{"compound": "L12 YPd3", "method": "r2SCAN meta-GGA", "DOS within ~0.4 eV of E_F [states/eV per atom]": 0.529}
{"compound": "Co2B", "space_group": "I4/mcm", "system": "Ti substituting for Co, 1 in 16", "method": "r2SCAN meta-GGA", "DOS within ~0.4 eV of E_F [states/eV per atom]": 0.673, "DOS spin polarization near E_F [%]": -50.97, "total magnetization of the cell [μB]": 16.55, "maximum site-projected spin moment [μB]": 1.549}
{"compound": "SrGaSi", "space_group": "I41md", "system": "neutral vacancy on the strontium sublattice, calculated in a cell of 30 atoms", "method": "r2SCAN meta-GGA", "DOS within ~0.4 eV of E_F [states/eV per atom]": 0.335}
{"compound": "ScPd5Sb", "space_group": "P4/mmm", "system": "neutral vacancy on the palladium sublattice (12-fold site), calculated in a cell of 28 atoms", "method": "r2SCAN meta-GGA", "DOS within ~0.4 eV of E_F [states/eV per atom]": 0.267}
{"compound": "VAu3", "space_group": "Pmmn", "method": "DFT (PBEsol)", "DOS within ~0.4 eV of E_F [states/eV per atom]": 0.854, "maximum site-projected spin moment [μB]": 2.069}
{"compound": "BaFeO3", "space_group": "Pm-3m", "method": "r2SCAN meta-GGA", "DOS within ~0.4 eV of E_F [states/eV per atom]": 0.170, "DOS spin polarization near E_F [%]": 21.54, "maximum site-projected spin moment [μB]": 3.388}
{"compound": "ZrNiAuAl", "space_group": "P-6m2", "system": "lithium atom occupying a nickel lattice site, on 1 of 8 sublattice sites", "method": "r2SCAN meta-GGA", "DOS within ~0.4 eV of E_F [states/eV per atom]": 0.433}
{"compound": "CaNi4Ga8", "space_group": "C2/m", "system": "germanium atom occupying a gallium lattice site (site 3 of 4), on 1 of 16 sublattice sites", "method": "N12", "DOS within ~0.4 eV of E_F [states/eV per atom]": 0.367}